Simulation summary

Within HSE, interstitial F in amorphous In-Zn oxide (In:Zn = 5:1) (at a site where it rests at charge -1 as a fluoride ion, with F bonded to In at 2.21 Å, In at 2.32 Å, In at 2.36 Å, Fermi level at the conduction band minimum, against ½F2) (remark: a learned potential made the glass; not checked against measurements; one site in one model) is found to have an E^f (q = -1) of -2.96 eV. Within ωB97X-D3(BJ), gaseous C2F6⁺ (doublet, cation of: hexafluoroethane) is found to have a r(C–F) of 1.277 Å and a C–C distance of 2.108 Å. Within optB88-vdW//rev-vdW-DF2, cubic Al₂Pt (311) (Fm-3m, #225) (outer planes as cut: Pt/Al/Al/Pt at depths of 0.0/0.4/1.3/1.8 Å) (remark: not checked against measurements) is found to have a specific surface energy (at mid-range chemical potentials) of 1.80 J/m2. C on Sb's site in AlSb (F-43m) (charge -1, no free-carrier scattering, 1e20 defects/cm³) was studied in HSE06 (partly with r2SCAN force constants) + T-matrix and Boltzmann transport (remark: the same calculation in r2SCAN missed its lab check on dopants that give free carriers; the defect's scattering is probably a little low), where its avg. phonon-defect relaxation rate 1/τ_def (f = 0.5 THz) equals 0.066 ns⁻¹, its avg. phonon-defect relaxation rate 1/τ_def (f = 1 THz) equals 1.3 ns⁻¹, its avg. phonon-defect relaxation rate 1/τ_def (f = 1.5 THz) equals 9.9 ns⁻¹, its avg. phonon-defect relaxation rate 1/τ_def (f = 2 THz) equals 44 ns⁻¹ and its avg. phonon-defect relaxation rate 1/τ_def (f = 3 THz) equals 130 ns⁻¹. Within harmonic free energies on rev-vdW-DF2, Pt(111) with an adlayer of I atoms (1.29 nm² cell) (remark: rough, and ignores reactions) is found to have an equilibrium θ under I2 (10 Pa, 200 °C) of 6.2 per nm², an equilibrium θ under I2 (10 Pa, 300 °C) of 6.2 per nm² and an equilibrium θ under I2 (10 Pa, 400 °C) of 5.4 per nm². Within transition-state theory on HSE06-D3(BJ)//r2SCAN+rVV10, the etch step (*N)2(*NH)Si(OH) + HF(g) + H2O(g) → (*N)2SiF(OH)···*NH2 + H2O(g) (HF adding across the Si-N back bond (to *NH), with H2O as the proton's relay) on β-Si3N4(0001) with 6.0 NH2 and 6.0 NH per nm² (1.50 nm² cell) (remark: r2SCAN+rVV10 missed its lab check on barriers; the products lie above the transition state) is found to have a log10 of the forward rate constant (s⁻¹) at 25 °C, starting from the adsorbed reactant of -8.6, a log10 of the forward rate constant (s⁻¹) at 250 °C, starting from the adsorbed reactant of 0.1 and a log10 of the forward rate constant (s⁻¹) at 600 °C, starting from the adsorbed reactant of 4.8. A Ga atom (neighbours O at 1.87, 1.87, 1.94 and 1.95 Å; H at 1.68 Å; nearest metal Ga at 2.83 Å; 1.68 Å from the defect) at an O vacancy holding two H (charge 0; as two H on metals; the missing O was bonded to 2 Ga and 2 Zn; nearest metals Zn at 1.8 Å, Ga at 2.0 Å, Ga at 2.1 Å, Zn at 2.3 Å and Ga at 3.3 Å) in amorphous Ga-Zn-O with Ga:Zn = 5:1 was studied in r²SCAN (remark: not checked against measurements; a learned potential made the glass; with the core hole its sign may differ), where its initial-state Ga 1s core-level binding energy shift relative to the Ga average in the defect-free film equals 0.00 eV and its initial-state Ga 1s core-level shift (CLS) from the same atom's binding energy in the pristine structure equals 0.02 eV. the gas-phase reaction BCl2Br → BCl2 + Br was studied in a collision-limit estimate on r2SCAN-D4//PBE0-D3(BJ) (remark: not checked against measurements), where its log10 k∞ (s⁻¹), upper bound, 200 °C equals -27.7, its log10 k∞ (s⁻¹), upper bound, 300 °C equals -20.0 and its log10 k∞ (s⁻¹), upper bound, 400 °C equals -14.5. The reaction HfCl4 → HfCl3* + Cl* at a full inhibitor layer of isopropanol (bound by iPrOH → C3H7O* + ½ H2; 3.8 per nm²) on clean (0001) facet of Ru (1.57 nm² cell) was studied in rev-vdW-DF2//r2SCAN+rVV10 (remark: not checked against measurements; the inhibitors move aside, over an unknown barrier; the top may be a constrained point on the way into the layer), where its energy of the transition state with respect to the separated reactants equals 0.05 eV and its ΔETS, inhibited minus uninhibited surface, each at its best site equals 2.38 eV. Within HSE06 on r2SCAN geometries, a Zn atom (neighbours O at 1.91 and 1.93 Å; H at 1.64 Å; nearest metal Zn at 2.57 Å; 1.64 Å from the defect) at an O vacancy holding one H (charge -1; as H on metal; the missing O was bonded to 4 Zn; nearest metals Zn at 1.1 Å, Zn at 1.6 Å, Zn at 2.2 Å, Zn at 3.2 Å and Zn at 3.3 Å) in amorphous mixed oxide of indium, gallium and zinc in the atomic proportions 1:1:4 (remark: such values missed their lab check; a learned potential made the glass; metals trap two of the electrons, and in HSE06 such forms are almost never as stable as charge +1; includes a lasting rearrangement of the glass) is found to have a ⁶⁷Zn NMR quadrupolar coupling parameter C_Q of 33.7 MHz and an electric field gradient asymmetry parameter of 0.05. Within BEEF-vdW on rescaled rev-vdW-DF2 geometries, the Ni_Co defect 3.0 Å beneath the Co/Si-terminated (100) surface of CoSi (remark: the same calculation in rev-vdW-DF2 missed its lab check on pure metals; the clean slab may be magnetic) is found to have a substitution energy (Ni taken from ferromagnetic solid Ni, Co returned to ferromagnetic solid Co) of 0.05 eV. An O atom (bonded to 3 In at 2.02 to 2.23 Å) in amorphous mixed oxide of indium, gallium and zinc in the atomic proportions 4:1:1 (defect-free, quenched sample 1) was studied in r²SCAN (remark: such values missed their lab check; a learned potential made the glass), where its ¹⁷O quadrupole coupling C_Q (eQV_zz/h) equals 5.60 MHz and its electric field gradient asymmetry parameter equals 0.32. Within B2GP-PLYP-D3(BJ)//ωB97X-D3(BJ), the gas-phase dissociative electron attachment e⁻ + Ti(SH)4 → Ti(SH)3 + SH⁻ (remark: not checked against measurements) is found to have a thermochemical onset at 0 K of 1.18 eV. the NiAl(110) surface carrying 1.1 adsorbed hydrogen atoms per nm², with no adsorbates beforehand (0.92 nm² cell) was studied in r2SCAN+rVV10, where its number of back bonds broken in the simulation cell equals 0.0. Within one-shot HSE06 on r2SCAN+rVV10 orbitals and geometries, an unsupported (100) nanosheet comprising 4 cationic layers of orthorhombic Pca21-HfO₂ (polar axis c, bare) (remark: not checked against measurements) is found to have a specific surface energy (mean of both faces) of 1.49 J/m2, a ΔE vs. bulk monoclinic (P21/c) of 657.7 meV per cation and a relative energy of the parent bulk polymorph, referenced to bulk monoclinic P21/c of 71.9 meV per cation. A Zn atom (bonded to 5 O; 3.97 Å from the defect) at an O vacancy holding two H (charge 0; as two H on metals; the missing O was bonded to 1 In and 3 Zn; nearest metals Zn at 1.9 Å, Zn at 1.9 Å, In at 2.1 Å, Zn at 2.2 Å and In at 3.6 Å) in amorphous mixed oxide of indium, gallium and zinc in the atomic proportions 5:1:6 was studied in LAK on r2SCAN geometries (remark: such values missed their lab check; a learned potential made the glass), where its ⁶⁷Zn NMR quadrupolar coupling parameter C_Q equals 21.8 MHz.